Calculated properties

formula  symmetry  method  modulus of elasticity in shear [GPa]  Young's modulus E [GPa]
PbCs4Cl6  #167  r2SCAN+rVV10  9  22
TiZr2PbO8  #3  r²SCAN  61  161
Y4AsTe3  #65  r²SCAN  37  93
CuLi3O3  #136  r²SCAN  38  98
AlMg4Sc3  #71  r²SCAN  33  82
VO2(M1)  -  r2SCAN+U+rVV10  102  266
IrYSi  #62  LDA  79  204
Fe4Li8O11  #1  r²SCAN  61  151
CdAlON  Pca21  r²SCAN  62  163
Y2La2O  #123  r²SCAN  37  91
orthorhombic Mn2B  -  r²SCAN  181  428
In2KSb2  #194  r2SCAN+rVV10  12  32